Formula; Case; Functional; Remark; Result
gaseous HMe-amd; name: N,N'-dimethylacetamidine; ωB97X-D3(BJ); -; "lowest CH3 Hirshfeld group charge 0.04 e; most positive CH3 group charge (Hirshfeld) 0.08 e; Hirshfeld charge q of the N atom without N–H bonds -0.26 e; Hirshfeld charge q of the C atom without C–H bonds 0.10 e; Hirshfeld charge of the NH group -0.02 e"
gaseous CH3CHFCH3⁺; doublet, cation of: 2-fluoropropane; ωB97X-D3(BJ); -; "lowest CH3 Hirshfeld group charge 0.24 e; most positive CH3 group charge (Hirshfeld) 0.41 e; Hirshfeld charge of the CH group 0.30 e; Hirshfeld partial charge on fluorine 0.05 e; lowest integrated Hirshfeld spin density on a single CH3 group 0.11; highest Hirshfeld spin population on one CH3 group 0.47"
gaseous Si2H5(NiPr2)⁻; doublet, anion of: (diisopropylamino)disilane; ωB97X-D3(BJ); the ion is at best metastable; "lowest CH3 Hirshfeld group charge -0.03 e; most positive CH3 group charge (Hirshfeld) -0.02 e; q_Hirshfeld per CH group 0.01 e; Hirshfeld partial charge on nitrogen -0.27 e; Hirshfeld charge of the SiH2 group -0.14 e; Hirshfeld charge of the SiH3 group -0.53 e"
gaseous tBu-dad⁺; doublet, cation of: 1,4-di-tert-butyl-1,4-diazabutadiene; ωB97X-D3(BJ); the ion is at best metastable; "lowest CH3 Hirshfeld group charge 0.06 e; most positive CH3 group charge (Hirshfeld) 0.12 e; lowest Hirshfeld net atomic charge for carbon with no bonded hydrogen neighbour 0.04 e; maximum Hirshfeld charge on a single C atom with no attached H 0.07 e; least positive Hirshfeld partial charge among the nitrogen atoms -0.10 e; highest net charge on an individual nitrogen atom from Hirshfeld population analysis 0.09 e"